10^19 cm⁻³ Si in AlGaN with 30% Al, grown at 1150 °C and Δμ(N) = −1 eV; our DFT code (r2SCAN, Freysoldt); log10 of the free electrons per cm³: 19.00; supersaturation of the donor: -0.0612 eV
40%-Al AlGaN with Si doping of 10^17.9/cm³ at a growth temperature of 1300 °C and a relative chemical potential Δμ(N) of −1 eV; HSE (32% exact exchange) defect energies with charge neutrality; log10 of the free electrons per cm³: 17.73; log10 of the cation vacancies per cm³, bound ones included: 10.69; supersaturation of the donor: -0.518 eV
90%-Al AlGaN with Si doping of 10^19.5/cm³ at a growth temperature of 1300 °C and a relative chemical potential Δμ(N) of −1.1 eV; VASP (PBEsol, Makov-Payne); log10 of the free electrons per cm³: 19.23; log10 of the fixed negative charges per cm³: 18.35; supersaturation of the donor: 0.174 eV
10^19.5 cm⁻³ Si in AlGaN with 33% Al, grown at 900 °C and Δμ(N) = −1 eV; our DFT code (r2SCAN, Freysoldt); log10 of the free electrons per cm³: 19.37; log10 of the cation vacancies per cm³, bound ones included: 18.45; supersaturation of the donor: 0.530 eV
85%-Al AlGaN with Si doping of 10^17.5/cm³ at a growth temperature of 1300 °C and a relative chemical potential Δμ(N) of −1 eV; HSE (32% exact exchange) defect energies with charge neutrality; log10 of the free electrons per cm³: 17.25; log10 of the fixed negative charges per cm³: 16.78; supersaturation of the donor: -0.135 eV